Calculated properties

## Sr4TeSI2 in P2/m
optB88-vdW results
density of states within about 0.2 eV of the Fermi level: 0.599 states/eV per atom

## CaO6Ta2 in P4/mmm, tetragonal
GAM results
computed smallest direct gap: 2.826 eV

## Co4Ga3Mn in R-3m, rhombohedral, -3.6% equibiaxial strain in (0001)
GGA-PBEsol results
volume: 10.9 Å³ per atom

## AgCd2Fe in P4/mmm, tetragonal
PBEsol+SOC results
net magnetic moment: 0.60 μB per atom